DFT results

Stillinger-Weber (force field) gives ordered CdS₀.₄Se₀.₂Te₀.₄ (space group R3m) (+1% biaxial strain in the (0001) plane) an energy relative to the unstrained cell of 1.808 meV/atom and a mean in-plane stress, positive in tension of 0.971 GPa.
SevenNet-l3i5 (machine-learned potential) gives Zr3HfO8 (space group Pmm2) (+1.5% uniaxial strain along [100]) an energy relative to the unstrained cell of 1.514 meV/atom and a uniaxial stress, positive in tension of 2.760 GPa.
PET-OMAD-S (machine-learned potential) gives Cd₂ZnS₂Se (space group Imm2) (-2.4% biaxial strain in the (010) plane) an energy relative to the unstrained cell of 8.286 meV/atom and a mean in-plane stress, positive in tension of -2.284 GPa.
PET-MAD-S 1.6 (machine-learned potential) predicts that GeSi2O6 (space group C222) (+1.6% biaxial strain in the (001) plane, other dimensions held) has an energy relative to the unstrained cell of 5.886 meV/atom and a mean in-plane stress, positive in tension of 3.977 GPa.
LDA gives rock-salt SnSb (-2% uniaxial strain along [111]) an energy relative to the unstrained cell of 1.374 meV/atom and a uniaxial stress, positive in tension of -0.746 GPa.
PBEsol predicts that monoclinic KO3Cl (space group P21/m) (+1.5% shear strain between [100] and [010]) has an energy relative to the unstrained cell of 0.186 meV/atom and a shear stress of 0.230 GPa.
PBEsol predicts that greenockite (CdS) (-2.4% uniaxial strain along [11-20], other dimensions held) has an energy relative to the unstrained cell of 4.494 meV/atom and a uniaxial stress, positive in tension of -2.119 GPa.
PET-OMat-S (machine-learned potential) gives ordered MgS₀.₅Se₀.₂₅Te₀.₂₅ (space group P3m1) (-4.5% biaxial strain in the (0001) plane, other dimensions held) an energy relative to the unstrained cell of 38.16 meV/atom and a mean in-plane stress, positive in tension of -5.568 GPa.
ADP (force field) predicts that hcp Cu (+1.2% biaxial strain in the (11-20) plane) has an energy relative to the unstrained cell of 2.042 meV/atom and a mean in-plane stress, positive in tension of 2.321 GPa.
PET-OMAD-S (machine-learned potential) predicts that a sheet of TiSnSSe₃ (+2% uniaxial strain along a shortest lattice vector) has an energy relative to the unstrained cell of 2.557 meV/atom and a uniaxial stress, positive in tension of 1.049 N/m.
SevenNet-0 (machine-learned potential) predicts that Nb4SiCN2 (space group C2/m) (+4.5% biaxial strain in the (001) plane) has an energy relative to the unstrained cell of 45.09 meV/atom and a mean in-plane stress, positive in tension of 12.07 GPa.
EAM (force field) gives Au₃Cu₂Ag₃ (space group P4̄m2) (+1.5% biaxial strain in the (001) plane) an energy relative to the unstrained cell of 2.147 meV/atom and a mean in-plane stress, positive in tension of 1.381 GPa.
EAM (force field) gives 4H-Ag (space group P63/mmc) (+3% shear strain between [0001] and [11-20]) an energy relative to the unstrained cell of 1.121 meV/atom and a shear stress of 0.693 GPa.
PET-MAD-S 1.6+D3(BJ) (machine-learned potential) predicts that ordered W₀.₅Mo₀.₅SSe (space group P3m1) (-0.75% biaxial strain in the (0001) plane) has an energy relative to the unstrained cell of 1.763 meV/atom and a mean in-plane stress, positive in tension of -1.962 GPa.
PBEsol predicts that YSc4N5 (space group R-3m) (+1.6% biaxial strain in the (10-10) plane, other dimensions held) has an energy relative to the unstrained cell of 8.695 meV/atom and a mean in-plane stress, positive in tension of 7.529 GPa.
PBE predicts that hexagonal CsMgCl3 (space group P63/mmc) (-2.4% biaxial strain in the (0001) plane) has an energy relative to the unstrained cell of 4.176 meV/atom and a mean in-plane stress, positive in tension of -0.857 GPa.